According to r²SCAN, CaCu5-type Pt₅Sr(101̄1) surface (terminated by half a plane of Pt over Pt and SrPt₂) has an outward relaxation of surface Pt atoms relative to the slab center of -0.16 Å.
At the r²SCAN level, EuFMoO₄(100) surface [P2₁/c] (terminated by O over half a plane of O, Mo, O and O) shows an outward relaxation of surface O atoms relative to the slab center of 0.02 Å.
According to r²SCAN, the (10-10) surface of Bi3(TeO6)(BO3) [P63] (ending in 2 O over O) has an outward relaxation of surface O atoms relative to the slab center of -0.06 Å.
At the r²SCAN level, Be₁₂W(110) surface [I4/mmm] (terminated by half a plane of Be over 2 Be and 2 Be) shows an outward relaxation of surface Be atoms relative to the slab center of -0.08 Å.
According to r²SCAN, C₄Sc₃(100) surface [P4/mnc] (terminated by C (out of ScC₃) over 2 Sc, ScC₂ (out of ScC₃) and 2 C) has an outward relaxation of surface C atoms relative to the slab center of -0.15 Å.
At the r²SCAN level, AsRhS(010) surface [Pca2₁] (terminated by S over Rh) shows an outward relaxation of surface S atoms relative to the slab center of -0.02 Å.
According to r²SCAN, Ba₂O₉P₂Te(011) surface [P1̄] (terminated by O over O and Te) has an outward relaxation of surface O atoms relative to the slab center of -0.19 Å.
At the r²SCAN level, AlNi₂Ta(111) surface [Fm3̄m] (terminated by half a plane of Al over Ni) shows an outward relaxation of surface Al atoms relative to the slab center of -0.22 Å.
According to r²SCAN, the (100) surface of Pd2AuBi [Fm-3m] (ending in half a plane of AuBi over 2 Pd) has an outward relaxation of surface Au atoms relative to the slab center of -0.32 Å and an outward relaxation of surface Bi atoms relative to the slab center of -0.09 Å.
At the r²SCAN level, O₃SrTi(101̄4) surface [R3̄c] (terminated by O over SrTiO) shows an outward relaxation of surface O atoms relative to the slab center of -0.28 Å.
At the r²SCAN level, P₂Si₂Ti₅(001) surface [Cmce] (terminated by 2 Ti over Si) shows an outward relaxation of surface Ti atoms relative to the slab center of -0.26 Å.
At the r²SCAN level, AgO₅SnV(100) surface [C2/c] (terminated by O over O and AgSnVO) shows an outward relaxation of surface O atoms relative to the slab center of -0.10 Å.